When one Cr atom on free-standing monolayer graphene with a single C vacancy at 6% biaxial stretching is calculated with RPBE on r²SCAN+rVV10 geometries (remark: not checked against measurements; leaving the opening costs more), the penetration barrier through the sheet from the landing site is 1.22 eV.
When CH3CHNCH3* → CH3CNCH3* + H* on Cu(111) is calculated with harmonic transition-state theory on rev-vdW-DF2 (remark: this method missed its lab check on barriers), the log10 of the forward rate constant in s⁻¹ at 200 °C is 4.0, the log10 of the forward rate constant in s⁻¹ at 300 °C is 5.5, the log10 of the forward rate constant in s⁻¹ at 400 °C is 6.6, the log₁₀(k_−1/s⁻¹), reverse step, per site with θ = 1 for each reacting adsorbate, T = 300 °C is 7.6 and the log10 of the reaction probability per incident gas molecule at 300 °C is -5.0.
When a C atom (in C6H18HfN3; bonded to 3 H and N; C-N 1.48 Å; one of 5 alike) of the adsorbed product of the step Hf(NMe2)4 → Hf(NMe2)3* + NMe2* on bare AlN(10-10) surface (at a coverage of 1.08/nm²) is calculated with PBEsol ΔSCF on r²SCAN+rVV10 geometries (remark: not checked against measurements; the product may have lower forms), the shift of the carbon 1s binding energy from that of carbon bonded to 3 H and one N in tetrakis(dimethylamino)hafnium vapour is -0.19 eV.
When the reaction [C11H19O2]* + Hf(NMe2)4 → NMe2* + [C11H19O2]Hf(NMe2)3* (Hf(NMe2)4 = tetrakis(dimethylamido)hafnium) at a full inhibitor layer of 2,2,6,6-tetramethyl-3,5-heptanedione (enol) (bound by Hthd + OH* → C11H19O2* + H2O; 1.4 per nm²), less one molecule per cell, on amorphous SiO2 with 4.1 OH per 100 Å² of surface (surface cell area 1.45 nm²) is calculated with HSE06-D3(BJ)//r²SCAN+rVV10 (remark: not checked against measurements; one patch of a glass that a learned potential made; the slab has a lower form), the reaction energy before product desorption, relative to the separated reactants is 1.07 eV.
We ran RPBE//rev-vdW-DF2 on CCHCHCHCHC* → 2 CHCHC* on Ir(111) (remark: not checked against measurements) and found that its reaction energy with each species adsorbed separately is 0.53 eV.
When initially bare β-Si3N4(10-10), after adsorbing 1.5 HF per nm² (1.32 nm² cell) is calculated with r²SCAN+rVV10 (remark: a rebuilt layer, which a real surface needn't reach), the vacuum-level shift ΔE_vac from the unmodified surface, with the slab-interior potential as reference is -0.33 eV.
When C at an interstitial site in dititanium nitride (space group P42/mnm) (minimum-energy position, for CH4 decomposing to dissolved C and free H2) is calculated with r²SCAN+rVV10 on rescaled r²SCAN geometries (remark: not checked against measurements; the lowest interstitial has a host atom off its site, which may take a high barrier to reach; in the undisturbed crystal it would dissolve less, bind to vacancies much more strongly and perhaps move faster), the solution energy without ZPE correction is 0.63 eV and the E_sol incl. r2SCAN ZPE is 0.07 eV.
We ran optB88-vdW//rev-vdW-DF2 on Ti(NH)F on the N/Ti-terminated (100) surface of TiN (remark: the same calculation in rev-vdW-DF2 missed its lab check) and found that its energy of formation from Ti(s), HF(g), NH3(g) and H2(g) is -2.65 eV.